First-principles data

[rev-vdW-DF2] the reaction HI* → H* + I* on Si-terminated hexagonal MoSi2(10-11): TS I···H distance (bond cleavage) = 1.83 angstrom, magnitude of the imaginary frequency at the transition state in the rigid-slab approximation = 125 cm^-1, total net Bader charge of the adsorbed species in the TS geometry = -0.15 e, ZPE(TS) − ZPE(reactant state) = -0.04 eV